Calculations on an In atom (neighbours O at 2.11, 2.20, 2.38, 2.39, 2.48 and 2.60 Å; H at 1.75 Å; nearest metal In at 3.06 Å; 1.75 Å from the defect) at interstitial H (charge -1; as H on metal; nearest metals In at 1.7 Å, Ga at 2.6 Å, In at 2.8 Å, In at 3.0 Å and In at 3.4 Å) in amorphous indium gallium oxide with an atomic In:Ga ratio of 2:1 with HSE06 on r2SCAN geometries (remark: such values missed their lab check, which had only other elements; a learned potential made the glass; usually not the lowest form at this charge; includes a lasting rearrangement of the glass) yield a ¹¹⁵In quadrupolar coupling constant C_Q of -364 MHz and a ηQ of 0.85. With r2SCAN, we obtain for an In atom (bonded to 6 O; 2.56 Å from the defect) at interstitial H (charge +1; as a hydroxyl; nearest metals Ga at 2.5 Å, In at 2.6 Å, Ga at 2.6 Å, In at 2.7 Å and In at 2.8 Å) in amorphous multicomponent oxide with In, Ga and Zn cations in a mole ratio of 3:2:1 (remark: such values missed their lab check, which had only other elements; a learned potential made the glass) a ¹¹⁵In quadrupolar coupling constant C_Q of -108 MHz and a ηQ of 0.78. With LAK on r2SCAN geometries, we obtain for an In atom (bonded to 6 O; 2.64 Å from the defect) at interstitial H (charge -1; as a hydroxyl; nearest metals In at 2.5 Å, In at 2.6 Å, In at 2.6 Å, In at 2.7 Å and In at 3.0 Å) in In2O3 (amorphous) (remark: such values missed their lab check, which had only other elements; a learned potential made the glass; it may ionize in a larger cell; metals trap two of the electrons, and in HSE06 such forms are almost never as stable as charge +1; includes a lasting rearrangement of the glass) a ¹¹⁵In quadrupolar coupling constant C_Q of 204 MHz. With LAK on r2SCAN geometries, we obtain for an In atom (bonded to 6 O at 2.12 to 2.28 Å) in amorphous indium zinc oxide with an atomic In:Zn ratio of 5:1 (defect-free, quenched sample 7) (remark: such values missed their lab check, which had only other elements; a learned potential made the glass) a ¹¹⁵In quadrupolar coupling constant C_Q of -145 MHz. With HSE06 on r2SCAN geometries, we obtain for an In atom (bonded to 5 O; 3.86 Å from the defect) at an O vacancy (charge 0; the missing O was bonded to 3 In; nearest metals In at 2.0 Å, In at 2.3 Å, In at 2.6 Å, Zn at 3.2 Å and Zn at 3.3 Å) in amorphous In-Zn oxide (In:Zn = 1:1) (remark: such values missed their lab check, which had only other elements; a learned potential made the glass; it may ionize in a larger cell) a ¹¹⁵In quadrupolar coupling constant C_Q of -303 MHz. Calculations on an In atom (bonded to 6 O at 2.13 to 2.24 Å) in amorphous multicomponent oxide with In, Ga and Zn cations in a mole ratio of 3:1:1 (defect-free, quenched sample 6) with LAK on r2SCAN geometries (remark: such values missed their lab check, which had only other elements; a learned potential made the glass) yield a ¹¹⁵In quadrupolar coupling constant C_Q of 143 MHz. With HSE06 on r2SCAN geometries, we obtain for an In atom (bonded to 6 O; 3.83 Å from the defect) at interstitial H (charge -1; as a hydroxyl; nearest metals Zn at 2.1 Å, Zn at 2.4 Å, In at 2.7 Å, In at 2.8 Å and In at 2.9 Å) in amorphous In-Zn oxide (In:Zn = 2:1) (remark: such values missed their lab check, which had only other elements; a learned potential made the glass; it may ionize in a larger cell; metals trap two of the electrons, and in HSE06 such forms are almost never as stable as charge +1) a ¹¹⁵In quadrupolar coupling constant C_Q of 130 MHz. With HSE06 on r2SCAN geometries, we obtain for an In atom (with a share of the trapped electrons; neighbours O at 2.18, 2.22, 2.24 and 2.45 Å; nearest metal Ga at 2.68 Å; 1.72 Å from the defect) at an O vacancy holding one H (charge -1; as H on metal; the missing O was bonded to 1 In and 2 Ga; nearest metals Ga at 1.6 Å, In at 1.7 Å, Ga at 2.1 Å, In at 3.5 Å and In at 3.6 Å) in amorphous multicomponent oxide with In, Ga and Zn cations in a mole ratio of 4:1:1 (remark: such values missed their lab check, which had only other elements; a learned potential made the glass; it may ionize in a larger cell; metals trap two of the electrons, and in HSE06 such forms are almost never as stable as charge +1) a ¹¹⁵In quadrupolar coupling constant C_Q of -280 MHz and a ηQ of 0.34. Calculations on an In atom (neighbours O at 2.06, 2.13, 2.16 and 2.19 Å; H at 1.87 Å; nearest metal Ga at 3.14 Å; 1.87 Å from the defect) at interstitial H (charge -1; as H on metal; nearest metals In at 1.9 Å, In at 2.0 Å, Ga at 2.7 Å, In at 3.2 Å and In at 3.2 Å) in amorphous In-Ga oxide (In:Ga = 3:1) with HSE06 on r2SCAN geometries (remark: such values missed their lab check, which had only other elements; a learned potential made the glass; usually not the lowest form at this charge; includes a lasting rearrangement of the glass; the sign means little, as η is near 1) yield a ¹¹⁵In quadrupolar coupling constant C_Q of 332 MHz and a ηQ of 0.98. With LAK on r2SCAN geometries, we obtain for an In atom (bonded to 6 O; to 5 O without the defect; 2.89 Å from the defect) at interstitial H (charge -1; as a hydroxyl; nearest metals Ga at 2.3 Å, In at 2.8 Å, In at 2.8 Å, In at 2.9 Å and Ga at 2.9 Å) in amorphous multicomponent oxide with In, Ga and Zn cations in a mole ratio of 2:3:1 (remark: such values missed their lab check, which had only other elements; a learned potential made the glass; metals trap two of the electrons, and in HSE06 such forms are almost never as stable as charge +1; includes a lasting rearrangement of the glass) a ¹¹⁵In quadrupolar coupling constant C_Q of 277 MHz.